First-principles data

According to r²SCAN, LaPd$_3$Au$_9$ (#12) has a net moment of 0.00 μB per atom.
At the r²SCAN+rVV10 level, Ba3ThTl2Pb6 (P-3m1) shows a net moment of 0.00 μB per atom.
According to r²SCAN+rVV10, TlHf$_3$S$_6$ (#164) has a net moment of 0.00 μB per atom.
According to r²SCAN, Pt$_6$SbAsTe$_2$ (#160) has a net moment of 0.00 μB per atom.
According to r²SCAN, NaCaLa$_2$Rh$_4$O$_{12}$ (#6) has a net moment of 0.15 μB per atom.
At the r²SCAN level, La$_2$Mn$_3$Cu$_9$P$_7$ (#174) (remark: the magnetic order is undecided) shows a net moment of 0.23 μB per atom.
At the r²SCAN level, Mg$_2$W$_3$O$_8$ (#8) shows a net moment of 0.00 μB per atom.
At the r²SCAN level, LaRh$_3$Ga$_2$ (#191) shows a net moment of 0.00 μB per atom.